* Na₂HgSnSe₄ in I4̄, no. 82, (100) facet, 6.7 Å thick film: DFT-HSE06 mean nearest-neighbour (NN) spacing 2.564 angstrom, z_max − z_min of the slab's atomic positions 8.153 angstrom, shortest nearest-neighbor distance 2.437 angstrom